| formula | symmetry | case | method | result |
|---|---|---|---|---|
| Mn4GeAs | P4mm | - | r²SCAN | rigidity modulus 40 GPa; modulus of elasticity 101 GPa |
| LiGdGe30Te24Se8 | Cm | - | r2SCAN+rVV10 | mass density 5.96 g/cm^3; energy relative to the most stable decomposition products 53 meV per atom; E_coh 3.44 eV per atom |
| HgBeO2 (mercury beryllium oxide) | P-1 | - | r2SCAN+rVV10 | net spin moment 0.0 μB per atom |
| La6Cu7Sb8 (lanthanum copper antimonide) | R3 | (10-10) surface plane | r²SCAN | surface energy σ 0.9 J m⁻² |